Rh3Lu2Ge (space group R-3m, no. 166) / r2SCAN / calculated band gap E_g 0.00 eV
PbSrF6 (space group R-3, no. 148) / HSE06 / calculated band gap E_g 5.82 eV
Ir2ThP2 (space group P3121, no. 152) / r2SCAN / calculated band gap E_g 0.00 eV
Mn2Cu3O3F3 (space group P1, no. 1) / r2SCAN / calculated band gap E_g 0.67 eV